DFT results

With r²SCAN, we obtain for an O atom (bonded to 1 Ga and 3 Zn; 3.42 Å from the defect) at an O vacancy holding one H (charge -1; as H on metal; the missing O was bonded to 4 Zn; nearest metals Zn at 1.4 Å, Zn at 1.6 Å, Zn at 1.8 Å, Zn at 2.2 Å and Zn at 3.6 Å) in amorphous Ga-Zn mixed oxide with a molar Ga-to-Zn ratio of 1:5 (remark: such values missed their lab check; a learned potential made the glass; metals trap two of the electrons, and in HSE06 such forms are almost never as stable as charge +1) a C_Q(¹⁷O) of -2.69 MHz and an asymmetry parameter of the nuclear quadrupole interaction of 0.66. With r²SCAN, we obtain for an O atom (bonded to 2 In and 1 Zn; 3.59 Å from the defect) at an O vacancy (charge 0; the missing O was bonded to 2 In and 1 Zn; nearest metals In at 1.8 Å, In at 1.9 Å, Zn at 2.0 Å, Ga at 3.0 Å and Zn at 3.4 Å) in melt-quenched amorphous InGaZnO4 (quench rate 3 K/ps) (remark: such values missed their lab check; a learned potential made the glass; the sign means little, as η is near 1) a C_Q(¹⁷O) of 4.80 MHz and an asymmetry parameter of the nuclear quadrupole interaction of 0.95. With r²SCAN, we obtain for an O atom (bonded to 4 In; 3.56 Å from the defect) at an O vacancy (charge +2; the missing O was bonded to 3 In; nearest metals In at 2.2 Å, In at 2.3 Å, In at 2.3 Å, In at 3.6 Å and In at 3.6 Å) in amorphous In-Ga oxide (In:Ga = 3:1) (remark: such values missed their lab check; a learned potential made the glass) a C_Q(¹⁷O) of -2.71 MHz and an asymmetry parameter of the nuclear quadrupole interaction of 0.31. Calculations on an O atom (bonded to 1 In, 1 Ga and 1 Zn; 2.01 Å from the defect) at interstitial H (charge -1; as a hydroxyl; nearest metals Ga at 2.3 Å, Ga at 2.8 Å, In at 2.9 Å, Zn at 2.9 Å and In at 3.3 Å) in amorphous In-Ga-Zn oxide (In:Ga:Zn = 2:2:1) with LAK on r²SCAN geometries (remark: such values missed their lab check; a learned potential made the glass; metals trap two of the electrons, and in HSE06 such forms are almost never as stable as charge +1; includes a lasting rearrangement of the glass; the sign means little, as η is near 1) yield a C_Q(¹⁷O) of 3.81 MHz. With r²SCAN with semicore states, we obtain for an O atom (bonded to 1 In and 2 Ga at 1.80 to 2.19 Å) in amorphous In-Ga-Zn-O (In:Ga:Zn = 2:1:3) (defect-free, quenched sample 1) (remark: such values missed their lab check; a learned potential made the glass; the sign means little, as η is near 1) a C_Q(¹⁷O) of 4.33 MHz. Calculations on an O atom (bonded to 4 In at 2.10 to 2.61 Å) in amorphous-phase In2O3 (defect-free, quenched sample 4) with HSE06 on r²SCAN geometries (remark: such values missed their lab check; a learned potential made the glass) yield a C_Q(¹⁷O) of -3.71 MHz. With HSE06 on r²SCAN geometries, we obtain for an O atom (bonded to 4 Zn; 3.75 Å from the defect) at interstitial H (charge +1; as a hydroxyl; nearest metals Zn at 2.5 Å, In at 2.6 Å, In at 2.7 Å, In at 3.1 Å and Ga at 3.2 Å) in amorphous In-Ga-Zn-O (In:Ga:Zn = 5:1:6) (remark: such values missed their lab check; a learned potential made the glass) a C_Q(¹⁷O) of -2.98 MHz. With HSE06 on r²SCAN geometries, we obtain for an O atom (bonded to 1 In, 1 Ga and 1 Zn; 2.81 Å from the defect) at an O vacancy holding one H (charge +1; as H on metal; the missing O was bonded to 2 In, 1 Ga and 1 Zn; nearest metals Ga at 1.9 Å, Zn at 2.5 Å, In at 2.7 Å, In at 3.1 Å and In at 3.6 Å) in amorphous In-Ga-Zn-O (In:Ga:Zn = 3:2:1) (remark: such values missed their lab check; a learned potential made the glass) a C_Q(¹⁷O) of 5.99 MHz. Calculations on an O atom (bonded to 2 Ga and 1 Zn; 2.99 Å from the defect) at an O vacancy (charge 0; the missing O was bonded to 1 In and 2 Ga; nearest metals Ga at 1.5 Å, Ga at 1.6 Å, In at 2.3 Å, Zn at 3.1 Å and Ga at 3.4 Å) in amorphous In-Ga-Zn-O (In:Ga:Zn = 1:1:2) with r²SCAN (remark: such values missed their lab check; a learned potential made the glass) yield a C_Q(¹⁷O) of -4.64 MHz and an asymmetry parameter of the nuclear quadrupole interaction of 0.81. Calculations on an O atom (bonded to 3 In and 2 Zn; to 2 In and 2 Zn without the defect; 3.39 Å from the defect) at an O vacancy holding one H (charge +1; as H on metal; the missing O was bonded to 2 In and 1 Zn; nearest metals In at 2.0 Å, Zn at 2.1 Å, In at 2.2 Å, In at 3.1 Å and Zn at 3.7 Å) in amorphous In-Zn mixed oxide with a molar In-to-Zn ratio of 1:1 with HSE06 on r²SCAN geometries (remark: such values missed their lab check; a learned potential made the glass; the sign means little, as η is near 1) yield a C_Q(¹⁷O) of 1.42 MHz. With LAK on r²SCAN geometries, we obtain for an O atom (bonded to 4 Zn; to 1 In and 3 Zn without the defect; 2.98 Å from the defect) at an O vacancy holding one H (charge +1; as H on metal; the missing O was bonded to 1 In and 3 Zn; nearest metals In at 1.9 Å, Zn at 2.0 Å, Zn at 2.0 Å, Zn at 2.3 Å and Zn at 3.4 Å) in amorphous In-Zn mixed oxide with a molar In-to-Zn ratio of 1:3 (remark: such values missed their lab check; a learned potential made the glass; includes a lasting rearrangement of the glass) a C_Q(¹⁷O) of -2.79 MHz. Calculations on an O atom (bonded to 2 In and 1 Ga; 2.72 Å from the defect) at an O vacancy holding one H (charge -1; as H on metal; the missing O was bonded to 1 In and 2 Ga; nearest metals Ga at 1.9 Å, In at 2.0 Å, Ga at 2.7 Å, Zn at 3.1 Å and Zn at 3.3 Å) in amorphous In-Ga-Zn-O (In:Ga:Zn = 2:1:1) with r²SCAN (remark: such values missed their lab check; a learned potential made the glass; it may ionize in a larger cell; metals trap two of the electrons, and in HSE06 such forms are almost never as stable as charge +1) yield a C_Q(¹⁷O) of -4.12 MHz and an asymmetry parameter of the nuclear quadrupole interaction of 0.27. With LAK on r²SCAN geometries, we obtain for an O atom (bonded to 2 Ga and 1 Zn; 3.99 Å from the defect) at an O vacancy holding one H (charge +1; as H on metal; the missing O was bonded to 3 Ga; nearest metals Ga at 1.7 Å, Ga at 1.9 Å, Ga at 2.0 Å, Zn at 3.5 Å and Zn at 3.5 Å) in amorphous In-Ga-Zn-O (In:Ga:Zn = 1:3:2) (remark: such values missed their lab check; a learned potential made the glass) a C_Q(¹⁷O) of 4.97 MHz. With r²SCAN, we obtain for an O atom (bonded to 4 In; 2.57 Å from the defect) at interstitial H (charge -1; as a hydroxyl; nearest metals In at 2.3 Å, Zn at 2.3 Å, In at 2.4 Å, In at 2.5 Å and In at 2.9 Å) in amorphous In-Zn mixed oxide with a molar In-to-Zn ratio of 2:1 (remark: such values missed their lab check; a learned potential made the glass; it may ionize in a larger cell; metals trap two of the electrons, and in HSE06 such forms are almost never as stable as charge +1; includes a lasting rearrangement of the glass) a C_Q(¹⁷O) of 2.06 MHz and an asymmetry parameter of the nuclear quadrupole interaction of 0.73. Calculations on an O atom (bonded to 4 In; 2.88 Å from the defect) at an O vacancy holding one H (charge -1; as H on metal; the missing O was bonded to 4 In; nearest metals In at 2.2 Å, In at 2.2 Å, In at 2.2 Å, In at 2.3 Å and In at 3.6 Å) in amorphous In-Ga-Zn-O (In:Ga:Zn = 10:1:1) with r²SCAN (remark: such values missed their lab check; a learned potential made the glass; it may ionize in a larger cell; metals trap two of the electrons, and in HSE06 such forms are almost never as stable as charge +1) yield a C_Q(¹⁷O) of -0.64 MHz and an asymmetry parameter of the nuclear quadrupole interaction of 0.85. Calculations on an O atom (bonded to 2 In and 1 Ga at 1.84 to 2.10 Å) in amorphous In-Ga-Zn-O (In:Ga:Zn = 3:1:1) (defect-free, quenched sample 1) with LAK on r²SCAN geometries (remark: such values missed their lab check; a learned potential made the glass) yield a C_Q(¹⁷O) of 5.05 MHz. With HSE06 on r²SCAN geometries, we obtain for an O atom (bonded to 1 In and 2 Ga; 3.29 Å from the defect) at an O vacancy holding one H (charge +1; as H on metal; the missing O was bonded to 2 In and 1 Zn; nearest metals In at 2.0 Å, Zn at 2.1 Å, In at 2.1 Å, Ga at 3.5 Å and In at 3.5 Å) in amorphous In-Ga-Zn-O (In:Ga:Zn = 4:2:3) (remark: such values missed their lab check; a learned potential made the glass) a C_Q(¹⁷O) of 3.99 MHz. With HSE06 on r²SCAN geometries, we obtain for an O atom (bonded to 2 In and 2 Zn; 3.85 Å from the defect) at interstitial H (charge -1; as a hydroxyl; nearest metals Ga at 2.4 Å, In at 2.4 Å, In at 2.7 Å, Ga at 2.9 Å and In at 2.9 Å) in amorphous In-Ga-Zn-O (In:Ga:Zn = 5:1:3) (remark: such values missed their lab check; a learned potential made the glass; the structure isn't a minimum in HSE06; metals trap two of the electrons, and in HSE06 such forms are almost never as stable as charge +1; includes a lasting rearrangement of the glass) a C_Q(¹⁷O) of 1.90 MHz. Calculations on an O atom (bonded to 1 In, 1 Ga and 1 Zn; 3.23 Å from the defect) at an O vacancy (charge +2; the missing O was bonded to 3 In; nearest metals In at 2.3 Å, In at 2.5 Å, In at 2.7 Å, Ga at 3.3 Å and Ga at 3.9 Å) in amorphous In-Ga-Zn-O (In:Ga:Zn = 1:2:1) with LAK on r²SCAN geometries (remark: such values missed their lab check; a learned potential made the glass) yield a C_Q(¹⁷O) of 5.00 MHz. With HSE06 on r²SCAN geometries, we obtain for an O atom (bonded to 1 In and 2 Ga; 3.33 Å from the defect) at an O vacancy (charge 0; the missing O was bonded to 1 In and 2 Ga; nearest metals Ga at 1.6 Å, Ga at 1.7 Å, In at 2.0 Å, Ga at 3.0 Å and Ga at 3.3 Å) in amorphous In-Ga-Zn-O (In:Ga:Zn = 1:4:1) (remark: such values missed their lab check; a learned potential made the glass) a C_Q(¹⁷O) of 5.25 MHz. With HSE06 on r²SCAN geometries, we obtain for an O atom (bonded to 1 Ga and 3 Zn; 3.88 Å from the defect) at interstitial H (charge -1; as a hydroxyl; nearest metals Zn at 2.3 Å, Zn at 2.4 Å, Ga at 2.4 Å, Zn at 2.7 Å and Zn at 2.9 Å) in amorphous In-Ga-Zn-O (In:Ga:Zn = 1:3:6) (remark: such values missed their lab check; a learned potential made the glass; metals trap two of the electrons, and in HSE06 such forms are almost never as stable as charge +1; the sign means little, as η is near 1) a C_Q(¹⁷O) of -2.77 MHz.